First-principles data

free-standing HfO$_2$ slab (parent phase: tetragonal P42/nmc, orientation: (101), cation layers: 6), indexed on a 3.6 × 3.6 × 5.2 Å cell, bare, doped with 2 N for O and 1 O vacancy per 45 Å² cell, dopants in the middle layers | r2SCAN+rVV10 (remark: not checked against measurements; the doped film is only metastable) | mean number of cations bound to N: 4 | mean nitrogen bond length ⟨d⟩: 2.190 Å | mean Bader charge q$_B$ of nitrogen: -1.74 e | shortest N–N distance: 3.40 Å | closest N-to-O-vacancy distance: 2.34 Å | mean per-bond change in bond vector at large distances from the dopants: 0.08 Å